{"formula": "HfTiZr2O8", "sg": "P-42m", "case": "-3% uniaxial strain along [001], other dimensions held", "xc": "DFT-PBEsol", "E(ε) − E(0) [meV per atom]": 13.32, "uniaxial stress (tension positive) [GPa]": -13.83}
{"formula": "Pt2CuAl", "sg": "P4/mmm", "case": "+1.2% uniaxial strain along [001]", "xc": "EAM (force field)", "remark": "doubtful: it relaxed to a cell whose proportions differ from the given one's by over 8%", "E(ε) − E(0) [meV per atom]": 0.744, "uniaxial stress (tension positive) [GPa]": 1.444}
{"formula": "Ba3Ti2SnO9", "sg": "P4/mmm", "case": "+1.6% biaxial strain in the (100) plane", "xc": "rigid-ion Morse (force field)", "E(ε) − E(0) [meV per atom]": 4.969, "average in-plane stress (tensile positive) [GPa]": 3.662}
{"formula": "nickel telluride Ni3Te2", "sg": "P21/m", "case": "(001) plane strained biaxially by +0.5%", "xc": "PET-MAD-S 1.6 (machine-learned potential)", "E(ε) − E(0) [meV per atom]": 0.377, "average in-plane stress (tensile positive) [GPa]": 0.683}
{"formula": "GeSi2O6", "sg": "C222", "case": "+1.6% uniaxial strain along [001], other dimensions held", "xc": "DFT-PBEsol", "E(ε) − E(0) [meV per atom]": 1.745, "uniaxial stress (tension positive) [GPa]": 2.613}
{"formula": "calcium tin lead oxide Ca4SnPbO8", "sg": "P2/m", "case": "(100) plane strained biaxially by -1%", "xc": "DFT-PBE", "E(ε) − E(0) [meV per atom]": 2.241, "average in-plane stress (tensile positive) [GPa]": -2.343}
{"formula": "Ta", "sg": "Im-3m", "case": "+2.4% uniaxial strain along [110], other dimensions held", "xc": "SevenNet-l3i5 (machine-learned potential)", "E(ε) − E(0) [meV per atom]": 6.804, "uniaxial stress (tension positive) [GPa]": 4.763}
{"formula": "Pt1 S2 Se2 Sn1", "sg": "Pm", "case": "+1.2% strain applied along the [010] axis", "xc": "MACE-MPA-0+D3(BJ) (machine-learned potential)", "E(ε) − E(0) [meV per atom]": 1.015, "uniaxial stress (tension positive) [GPa]": 1.241}
{"formula": "tantalum tungsten molybdenum silicide TaWMo2Si8", "sg": "Pmmm", "case": "(100) plane strained biaxially by +1.5%", "xc": "PET-OMat-S (machine-learned potential)", "E(ε) − E(0) [meV per atom]": 7.418, "average in-plane stress (tensile positive) [GPa]": 5.558}
{"formula": "Ru-Co-Cu-Al compound Ru2Co2CuAl3", "sg": "P2/m", "case": "(001)-plane biaxial strain: +3%, cell clamped out of plane", "xc": "SevenNet-0 (machine-learned potential)", "E(ε) − E(0) [meV per atom]": 25.22, "average in-plane stress (tensile positive) [GPa]": 10.01}
{"formula": "CsTlF3", "sg": "Fm-3m", "case": "+1.6% biaxial strain in the (110) plane", "xc": "PET-OMAD-S (machine-learned potential)", "E(ε) − E(0) [meV per atom]": 1.373, "average in-plane stress (tensile positive) [GPa]": 0.621}
{"formula": "Li3Fe3NbO8", "sg": "R-3m", "case": "+0.75% uniaxial strain along [0001]", "xc": "PET-OMat-S (machine-learned potential)", "E(ε) − E(0) [meV per atom]": 0.240, "uniaxial stress (tension positive) [GPa]": 0.942}
{"formula": "lead titanium tin oxide Pb2TiSnO6", "sg": "Fm-3m", "case": "under uniaxial strain of +2% in the [110] direction, other dimensions fixed", "xc": "PET-MAD-S 1.6 (machine-learned potential)", "E(ε) − E(0) [meV per atom]": 3.300, "uniaxial stress (tension positive) [GPa]": 3.973}
{"formula": "palmierite-type strontium orthovanadate", "case": "-1.2% strain applied along the [0001] axis", "xc": "DFT-r2SCAN", "E(ε) − E(0) [meV per atom]": 1.066, "uniaxial stress (tension positive) [GPa]": -2.038}
{"formula": "YTlBr4", "sg": "Cmmm", "case": "+2.25% uniaxial strain along [001], other dimensions held", "xc": "DFT-PBEsol", "E(ε) − E(0) [meV per atom]": 1.878, "uniaxial stress (tension positive) [GPa]": 0.752}
{"formula": "tungsten chromium oxide WCr3O8", "sg": "Cmmm", "case": "(001) plane strained biaxially by -1.6%", "xc": "MACE-MPA-0 (machine-learned potential)", "E(ε) − E(0) [meV per atom]": 5.571, "average in-plane stress (tensile positive) [GPa]": -5.342}
{"formula": "wurtzite SiGe", "case": "+2.4% strain applied along the [11-20] axis", "xc": "DFT (LDA)", "E(ε) − E(0) [meV per atom]": 5.824, "uniaxial stress (tension positive) [GPa]": 3.727}
{"formula": "calcium zinc oxide CaZnO2", "sg": "P3m1", "case": "(0001) plane strained biaxially by +2%", "xc": "PET-OMat-S (machine-learned potential)", "E(ε) − E(0) [meV per atom]": 7.709, "average in-plane stress (tensile positive) [GPa]": 4.969}
{"formula": "W-Mo compound WMo3", "sg": "Cmmm", "case": "-1.5% strain applied along the [010] axis", "xc": "PET-OMAD-S (machine-learned potential)", "E(ε) − E(0) [meV per atom]": 2.831, "uniaxial stress (tension positive) [GPa]": -3.898}
{"formula": "cadmium zinc selenide CdZnSe2", "sg": "P3m1", "case": "-3% strain applied along the [1-100] axis", "xc": "PET-OMat-S (machine-learned potential)", "E(ε) − E(0) [meV per atom]": 3.724, "uniaxial stress (tension positive) [GPa]": -1.475}
{"formula": "praseodymium(III) nitride (PrN)", "sg": "Fm-3m", "case": "(001)-plane biaxial strain: +1%, cell clamped out of plane", "xc": "SevenNet-0 (machine-learned potential)", "E(ε) − E(0) [meV per atom]": 3.295, "average in-plane stress (tensile positive) [GPa]": 2.907}
{"formula": "Pd-Pb compound PdPb4", "sg": "Ccce", "case": "+0.5% strain applied along the [010] axis", "xc": "MACE-MPA-0 (machine-learned potential)", "E(ε) − E(0) [meV per atom]": 0.074, "uniaxial stress (tension positive) [GPa]": 0.163}
{"formula": "lead hafnium tin oxide Pb2HfSnO6", "sg": "Pmm2", "case": "(010) plane strained biaxially by -2%", "xc": "DFT-r2SCAN", "E(ε) − E(0) [meV per atom]": 10.39, "average in-plane stress (tensile positive) [GPa]": -5.871}
{"formula": "dicopper sulfide (Cu2S)", "sg": "I41/amd", "case": "(001)-plane biaxial strain: +2.25%, cell clamped out of plane", "xc": "PET-MAD-S 1.6 (machine-learned potential)", "E(ε) − E(0) [meV per atom]": 8.382, "average in-plane stress (tensile positive) [GPa]": 3.772}